Sn<sub>3</sub>Se<sub>4</sub>S<sub>2</sub> in Cm / MACE-MPA-0+D3(BJ) (machine-learned potential) / volume per atom 24.6 Å3/atom
AlZr<sub>6</sub>O in R-3, neutral vacancy on the aluminum sublattice, 32-atom cell, from the pure elements / SevenNet-l3i5 (machine-learned potential) / energy of formation 2.36 eV
SnV(0 0 1) surface in I4/mmm, 14.8 Å film / BLYP (remark: doubtful: it includes the strain energy of another functional's geometry) / γ<sub>surf</sub> 0.29 J/m^2
Ti<sub>2</sub>Mg<sub>4</sub>SiGeN<sub>8</sub> in Pm / revTPSS / electron effective mass 1.21 m₀
Ga<sub>2</sub>Cu<sub>2</sub>NiPdZr<sub>2</sub> in P-4m2, neutral vacancy on the zirconium sublattice, 32-atom cell, from the pure elements / DFT (r2SCAN) / energy of formation 0.73 eV
In<sub>5</sub>NP<sub>2</sub>As<sub>2</sub>(0 1 0) surface in Cm, 8.2 Å film / hybrid DFT (HSE06) / calculated VBM–CBM gap 1.53 eV
TaTi<sub>5</sub>C<sub>5</sub> in P-1, neutral interstitial oxygen atom, 33-atom cell / r2SCAN+SOC / electronic DOS in a window of about ±0.4 eV centered on the Fermi energy 0.311 states/eV per atom
CoNi7Ge4 in Pm, Ag substituting for Ni (site 2 of 7), 1 in 14 / PET-OMat-S (machine-learned potential) / ΔE<sub>sub</sub> 1.55 eV
ordered PtSe<sub>1.5</sub>Te<sub>0.5</sub> in Pm, antimony replacing tellurium, 1 in 4 / DFT-LDA / electronic DOS in a window of about ±0.4 eV centered on the Fermi energy 0.296 states/eV per atom
InMnMoC in P-3m1, magnesium replacing manganese, 1 in 8 / DFT (r2SCAN) / electronic DOS in a window of about ±0.4 eV centered on the Fermi energy 0.470 states/eV per atom / spin polarization P close to the Fermi level -4.55 % / net μ<sub>spin</sub> per cell 15.4 μB / largest local spin magnetic moment μ<sub>spin</sub> 2.644 μB
Zr<sub>4</sub>BN<sub>2</sub> in P2<sub>1</sub>/m, phosphorus replacing nitrogen, 1 in 8 / r2SCAN+D3(BJ)-ATM / electronic DOS in a window of about ±0.4 eV centered on the Fermi energy 0.402 states/eV per atom
Ag<sub>3</sub>Pt, thin (010)-oriented layer, about 8 Å thick ({110} on the underlying cubic axes), with Au for the outermost Ag / BEEF-vdW / calculated VBM–CBM gap 0.00 eV
MoW<sub>3</sub>NbC<sub>5</sub> in P3m1 / DFT (r2SCAN) / unit-cell edge length a 2.935 Å / lattice parameter c 14.22 Å
Pt<sub>3</sub>S<sub>2</sub>Se<sub>2</sub>Te<sub>2</sub> in P3m1, neutral vacancy on the sulfur sublattice (site 1 of 2), 36-atom cell / DFT-LDA / electronic DOS in a window of about ±0.4 eV centered on the Fermi energy 0.365 states/eV per atom
MoWTaTi in F-43m, neutral antisite titanium on the tungsten sublattice, 32-atom cell / hybrid DFT (HSE06) / electronic DOS in a window of about ±0.4 eV centered on the Fermi energy 0.973 states/eV per atom
PbPd<sub>2</sub>Ce<sub>2</sub>(1 0 0) surface in P4/mbm, 7.8 Å film / DFT (PBEsol) / γ<sub>surf</sub> 1.41 J/m^2
Sn<sub>2</sub>Al<sub>2</sub>GaRhSc<sub>3</sub>(0 1 0) surface in Amm2, 6.0 Å film / rev-vdW-DF2 (remark: doubtful: it includes the strain energy of another functional's geometry) / γ<sub>surf</sub> 1.13 J/m^2
AlGaSiO5 in Cmc21 / DFT (r2SCAN) / Ga–neighbour distance averaged over the 6 closest atoms 2.012 Å
ordered Mg<sub>0.5</sub>Zn<sub>0.5</sub>Se in Cm, neutral vacancy on the magnesium sublattice (site 2 of 2), under +0.8% of biaxial strain in the (10-10) plane ({211} on the underlying cubic axes), 32-atom cell / DFT (PBEsol) / average outward movement of the atoms coordinating the defect site -0.126 Å / greatest distance moved by any host atom 0.169 Å
RhCoBaGe<sub>2</sub>(1 0 0) surface in I-4m2, 8.1 Å film / PET-OMat-S (machine-learned potential) / γ<sub>surf</sub> 0.96 J/m^2
Sn<sub>8</sub>Cd in I4/mmm / DFT (r2SCAN) / electronic DOS in a window of about ±0.4 eV centered on the Fermi energy 0.500 states/eV per atom
Mn6CN2 in P-31m, (11-20) surface, 9.4 Å film / DFT (PBEsol) / electronic DOS in a window of about ±0.2 eV centered on the Fermi energy 0.918 states/eV per atom / spin polarization P close to the Fermi level 3.54 % / largest local spin magnetic moment μ<sub>spin</sub> 2.717 μB
Al2B3As3Sb2 in Imm2, (010) surface, 3.7 Å film / hybrid DFT (HSE06) (remark: doubtful: the cells may differ in a second way, such as a distortion that only some of them made, so their differences needn't come from the stated change) / WF 4.88 eV
Ga<sub>2</sub>Au<sub>4</sub>Mg<sub>2</sub>Sr<sub>3</sub> in P-3m1, neutral vacancy on the strontium sublattice (next to 6 Au and 6 Ga), 44-atom cell, from the pure elements / optB88-vdW (remark: doubtful: it includes the strain energy of another functional's geometry) / energy of formation 3.01 eV
Ga<sub>2</sub>In<sub>6</sub>Sr in P4/mmm, aluminum replacing gallium, 1 in 8 / DFT (r2SCAN) / ΔE<sub>sub</sub> 0.35 eV
ordered AlAs<sub>0.5</sub>Sb<sub>0.5</sub> in Cm, selenium replacing antimony (site 1 of 3), 1 in 8 / DFT (PBEsol) / ΔE<sub>sub</sub> -1.27 eV
AuNiPdTi in I-4m2 / DFT (r2SCAN) / unit-cell edge length a 3.861 Å / lattice parameter c 7.706 Å / ρ 11.85 g/cm^3 / average distance from each atom to its closest neighbor 2.727 Å / smallest interatomic separation 2.727 Å
Pt<sub>2</sub>Fe<sub>2</sub>V in C2/m / DFT (PBEsol) (remark: doubtful) / electronic DOS in a window of about ±0.2 eV centered on the Fermi energy 1.005 states/eV per atom / spin polarization P close to the Fermi level -28.08 % / G<sub>H</sub> 92.48 GPa / Young's modulus (Voigt–Reuss–Hill average) 243.1 GPa / largest local spin magnetic moment μ<sub>spin</sub> 2.570 μB / Poisson's ratio (Voigt–Reuss–Hill average) 0.314
VMo<sub>3</sub>S<sub>4</sub>Te<sub>4</sub> in Pm, arsenic replacing tellurium (site 3 of 4), 1 in 8 / r2SCAN+D3(BJ) / electronic DOS in a window of about ±0.4 eV centered on the Fermi energy 0.509 states/eV per atom
Cd2Hg2Se3Te in P3m1, neutral H interstitial, 32-atom cell, from the pure elements / DFT (PBEsol) (remark: doubtful: the cell, or its vacuum, may be too small for this result) / energy of formation 0.92 eV
Zn<sub>6</sub>Ir<sub>2</sub>Mg, thin (11-20)-oriented layer, about 7 Å thick ({10-10} on the underlying hexagonal axes), with In for the outermost Zn / DFT (PBEsol) / WF 4.17 eV
MoTiGe<sub>4</sub> in F222 / r2SCAN+SOC / electronic DOS in a window of about ±0.2 eV centered on the Fermi energy 0.417 states/eV per atom